DFT results

formula, symmetry, case, method, perpendicular strain ε⊥ along the (110) normal [%]
HfZr4N5, I4/mmm, +2.25% biaxial strain in the (110) plane, DFT (r2SCAN), -0.902
Tl2AsBi, No. 122, under biaxial strain of +1.2% in the (110) plane, DFT (r2SCAN), -0.979
PtVTi2N, No. 123, under biaxial strain of -1% in the (110) plane, DFT (r2SCAN), 0.754
MgZn2O3, I-4m2, +2% biaxial strain in the (110) plane, DFT (PBEsol), -3.112
CuRuW, No. 107, under biaxial strain of -1% in the (110) plane, DFT (r2SCAN), 0.640
stannite HgCu2GeS4, No. 121, under biaxial strain of -1% in the (110) plane, hybrid DFT (HSE06), 0.755
Hg2CdMgSe4, No. 121, under biaxial strain of +2% in the (110) plane, hybrid DFT (HSE06), -1.783
NiK3O2, No. 136, under biaxial strain of -3% in the (110) plane, DFT (PBEsol), 1.545
Ag2EuSi2, No. 139, under biaxial strain of +1.6% in the (110) plane, DFT (PBEsol), -1.280
Ba2PtO2F2, I4/mmm, -3.6% biaxial strain in the (110) plane, DFT (r2SCAN), 3.124
AlIrTiCa, No. 129, under biaxial strain of -0.5% in the (110) plane, DFT (r2SCAN), 0.397
Ni4HfS4, No. 121, under biaxial strain of +1% in the (110) plane, DFT (r2SCAN), -1.186
Sr2Pd4As3Pb, No. 115, under biaxial strain of -0.75% in the (110) plane, DFT (r2SCAN), 0.943
Ga2Co5Mn, No. 139, under biaxial strain of +2% in the (110) plane, DFT (PBEsol), -2.622
Ti3Hf2CN4, No. 107, under biaxial strain of -2% in the (110) plane, DFT (PBEsol), 0.826
chalcopyrite SnZnP2, No. 122, under biaxial strain of +2% in the (110) plane, hybrid DFT (HSE06), -1.089